Calculated properties

Within r2SCAN+rVV10, the reaction In(CH3)3(g) → In(CH3)2* + CH3* (dissociative adsorption; In(CH3)2 goes to the P atom and CH3 to the In atom) at two top atoms that face each other across a trough (bare In and bare P) on clean InP(110) (1.47 nm² cell) (remark: this method missed its lab check on barriers; a barrierless path may exist; a higher saddle may lie on the way; a lower path may exist; the saddle covers only a later part of the step; the saddle may be that of another motion) is found to have an E_TS − E_IS (activation barrier from the start of the path) of 0.16 eV and a ΔE‡ relative to separated reactants of -1.34 eV.
Within HSE06-D3(BJ)//r2SCAN+rVV10, the reaction O-VO(OiPr)2* + H2O → O-V(OH)2(OiPr)2* (addition across a double bond; following O-H* + VO(OiPr)3 → O-VO(OiPr)2* + iPrOH; the grafted V is bonded to one O of the surface) on α-cristobalite SiO2(101) with single silanols (one OH per surface Si) at 4.9 per nm² (slab model with a 1.63 nm² lateral cell) (remark: not checked against measurements; a higher saddle may lie on the way) is found to have a barrier height referenced to the adsorbed state of 1.30 eV, an apparent activation energy (TS relative to the separated reactants) of 0.58 eV and a reverse barrier of 0.17 eV.
The reaction Ga(CH3)3(g) → Ga(CH3)2* + CH3* (dissociative adsorption) at two atoms of one trimer (bare As and bare As) on clean InAs(111)B-2×2 (1.92 nm² cell) was studied in RPBE//r2SCAN+rVV10 (remark: r2SCAN+rVV10 missed its lab check on barriers), where its barrier height referenced to the adsorbed state equals 1.59 eV, its apparent activation energy (TS relative to the separated reactants) equals 1.87 eV and its energetic span δE, max(E_j − E_i) with state j after state i equals 1.87 eV.
Within HSE06-D3(BJ)//r2SCAN+rVV10 with a ωB97M-V cluster correction, the reaction SiH3Cl(g) → SiH3* + Cl* (dissociative adsorption) at the two atoms of one dimer (bare Ge and bare Ge) on otherwise Cl-passivated Ge(001)-2×1 surface (slab model with a 2.56 nm² lateral cell) (remark: r2SCAN+rVV10 missed its lab check on barriers) is found to have a barrier height referenced to the adsorbed state of 0.76 eV, an apparent activation energy (TS relative to the separated reactants) of -0.08 eV and a reverse barrier of 1.53 eV.
Within r2SCAN+rVV10, the etch step (*N)2SiF2 + COF2(g) → (*N)SiF3 + *N(COF) (COF2 breaking the Si-N back bond; once the site has reacted with 1 HF; the site also has a dative bond to *NH2) on β-Si3N4(0001) with a mixed termination of 6.0 NH and 6.0 F per nm² (simulation box with 1.50 nm² in-plane area) (remark: this method missed its lab check on barriers) is found to have an E_act (adsorbed reactants → TS) of 1.32 eV, an E(TS) − E(separated reactants) of 1.01 eV, a reverse barrier of 0.92 eV and an overall barrier height (largest energy of any state relative to any preceding state) of 1.32 eV.
The etch step *OH + *OH → *O + H2O(g) (H2O forming from OH and a neighbouring OH; once the site has reacted with 2 HCl) on adsorbate-free RuO2(110) (periodic surface cell, 1.18 nm² in area) was studied in RPBE//r2SCAN+rVV10 (remark: not checked against measurements; its electronic state is in doubt; r2SCAN+rVV10's magnetism here may be an artefact; the initial surface may have a lower form), where its E_a equals 1.87 eV and its E_a,rev (from the adsorbed products) equals 1.06 eV.
Within HSE06-D3(BJ)//r2SCAN+rVV10, the reaction O-InMe2* + H2O → O-InMe(OH)* + CH4 (co-reactant's ligand exchange; following O-H* + InMe3 → O-InMe2* + CH4; the grafted In is bonded to one O and one OH of the surface) on hydroxylated monoclinic HfO2 (-111) with terminal and bridging OH densities of 2.3 and 2.3 nm⁻² respectively (simulation box cross-sectional area: 1.31 nm2) (remark: r2SCAN+rVV10 missed its lab check on barriers; a higher saddle may lie on the way; a lower path may exist; the barrier may be largely the molecule's release from another site) is found to have an E_act (adsorbed reactants → TS) of 1.26 eV, a ΔE‡ relative to separated reactants of -0.05 eV and an E_a,rev (from adsorbed products) of 1.74 eV.
Within rev-vdW-DF2//r2SCAN+rVV10, the reaction NH3(g) → NH2* + H* (dissociative adsorption) at the two atoms of one dimer (bare C and bare C) on otherwise H-covered diamond(001)-2×1 (1.01 nm² cell) (remark: r2SCAN+rVV10 missed its lab check on barriers) is found to have a barrier height referenced to the adsorbed state of 0.53 eV, an apparent activation energy (TS relative to the separated reactants) of 0.31 eV and a reverse barrier of 3.02 eV.
The etch step *TiBr3 + *Br → TiBr4(g) (the Ti is an adatom, and takes Br from the terrace) on Ti(0001) with 3.4×10¹⁴ cm⁻² Br adsorbed on the terrace (periodic surface cell, 1.19 nm² in area) was studied in RPBE//r2SCAN+rVV10 (remark: not checked against measurements; its electronic state is in doubt; r2SCAN+rVV10's magnetism here may be an artefact; the saddle may be that of another motion), where its forward activation barrier from an intermediate state equals 0.33 eV, its E_TS − E_intermediate for the reverse step equals 0.16 eV and its E_a,overall (largest rise from any state to a later one, incl. desorption) equals 3.80 eV.
The etch step Cl(g) → Cl (on its neighbour Si), with the surface's Si-Si parted (the first reaction of Cl• near the C-Si back bond of (*Si)2CCl2; once the site has reacted with 1 Cl2; C in place of the reacting Si atom) on Si(100)-(2×1):Cl with one Cl on each dimer atom (periodic surface cell, 1.18 nm² in area) was studied in r2SCAN+rVV10 (remark: this method missed its lab check on barriers; a lower path may exist; a structure isn't fully relaxed; another bond may react more easily; includes the strain of a crowded layer; its electronic state is in doubt; semilocal DFT tends to lower or remove radicals' barriers; the etchant has already bound at the start; the path was followed in a higher electronic state; the saddle may be that of another motion), where its forward activation barrier from an intermediate state equals 0.18 eV and its highest overall barrier between any state and a later state on the energy profile equals 0.18 eV.
The etch step *RuF4 + *F → RuF5(g) (the Ru is an adatom, and takes F from the terrace) on RuAl(110) surface carrying 9.0 F atoms per nm² on its terrace (periodic surface cell, 1.00 nm² in area) was studied in r2SCAN+rVV10 (remark: not checked against measurements; includes a rearrangement of the surface; its electronic state is in doubt; other bonds change too; r2SCAN+rVV10's magnetism here may be an artefact), where its transition-state energy relative to the initial state of the path equals 0.58 eV and its E_a,rev (from the adsorbed products) equals 0.03 eV.
Within r2SCAN+rVV10, the reaction Se-Se + HCl → Se-Cl + H-Se of one molecule with one Se-Se bond in a-GeSe2 (at one 2.34 Å bond picked for a low transition state and for a low product, with the attacked Se bonded to 1 Se and 1 Ge, and the leaving Se to 1 Se and 1 Ge at an angle of 101° to the bond) (remark: barely checked against measurements; a learned potential made the glass; other bonds change too; probably about 0.2 eV too low, to judge by coupled cluster on molecules; the highest of 2 saddles; the attacked bond doesn't fully break) is found to have an E_a (from the molecule's lowest state next to the bond) of 1.40 eV.